{"formula": "Hf6CoS2", "sg": "P-62m", "xc": "PBEsol", "wavenumber of the lowest-lying optical phonon at the Brillouin zone centre (negative if imaginary) [1/cm]": 79.41}
{"formula": "ordered GeTe₀.₅Se₀.₅", "sg": "No. 123", "case": "-0.5% uniaxial strain along [110]", "xc": "SCAN+rVV10", "elastic strain energy [meV atom⁻¹]": 0.474, "applied uniaxial stress (σ > 0 for tension) [GPa]": -0.905}
{"formula": "NbCo3Ti2", "sg": "P4/mmm", "xc": "MACE-MPA-0 (machine-learned potential)", "isotropic shear modulus μ (Hill approximation) [GPa]": 46.14, "polycrystalline Young's modulus (Hill) [GPa]": 127.3, "elastic tensor component C11 [GPa]": 209.8, "elastic tensor component C12 [GPa]": 145.0, "elastic tensor component C13 [GPa]": 158.3, "elastic tensor component C33 [GPa]": 260.8}
{"formula": "MgZrCoIn", "sg": "F-43m", "case": "on the lattice of MgZrIrIn", "xc": "PBEsol", "theoretical minimum direct band gap [eV]": 0.948}